Computed values

According to PBE+D3(BJ), an arsenic dopant on a tellurium site in ordered MoS1.5Te0.5 (space group P-6m2) (substituted fraction x = 1/6) has a substitution energy of 0.0 eV.
According to PET-OMat-S (machine-learned potential), Mn substituting for Zr in ZrWC (space group P3m1) (1 in 9) has a substitution energy of 1.6 eV.
According to rSCAN, Ta substituting for Nb in Nb2CP (space group P63/mmc) (1 in 16) (remark: doubtful: it includes the strain energy of another functional's geometry) has a substitution energy of 0.0 eV.
According to r2SCAN+rVV10, an antimony dopant on a tungsten site in a sheet of WTe2 (tungsten ditelluride) (substituted fraction x = 1/12) (remark: doubtful: it includes the strain energy of another functional's geometry) has a substitution energy of 2.8 eV.
According to optB88-vdW, a lithium dopant on a cadmium site in CdB4Sn (space group Pmmm) (substituted fraction x = 1/4) (remark: doubtful: it includes the strain energy of another functional's geometry) has a substitution energy of -1.8 eV.
At the vdW-DF2 level, a bismuth dopant on a tungsten site (site 1 of 7) in W7TaN8 (space group Pm) (substituted fraction x = 1/14) (remark: doubtful: it includes the strain energy of another functional's geometry) shows a substitution energy of -1.0 eV.
At the PBE+D3(BJ) level, an aluminum dopant on a zinc site (site 2 of 4) in Zn2MgO3 (space group Cm) (substituted fraction x = 1/12) (remark: doubtful: it includes the strain energy of another functional's geometry) shows a substitution energy of -2.8 eV.
According to vdW-DF2, a nitrogen dopant on an oxygen site (site 3 of 6) in ZnCuO2 (space group P3m1) (substituted fraction x = 1/18) (remark: doubtful: it includes the strain energy of another functional's geometry) has a substitution energy of 4.0 eV.
At the DFT (LDA) level, a lead dopant on an indium site (site 4 of 4) in GaIn2N3 (space group P3m1) (substituted fraction x = 1/12) (remark: doubtful: it includes the strain energy of another functional's geometry) shows a substitution energy of 2.0 eV.
At the DFT-PBEsol level, a silicon dopant on an aluminum site in alpha-lithium aluminate (-0.75% equibiaxial strain in (0001) ∥ cubic {111}, replacing 1 in every 7) shows a substitution energy of 5.2 eV.
According to DFT-r2SCAN, an antimony dopant on an arsenic site in LiAsF6 (lithium hexafluoroarsenate) (space group R-3) (substituted fraction x = 1/4) has a substitution energy of -1.4 eV.
At the DFT-PBE level, a nitrogen dopant on a carbon site in titanium aluminum carbide 312 MAX phase (substituted fraction x = 1/16) shows a substitution energy of -2.0 eV.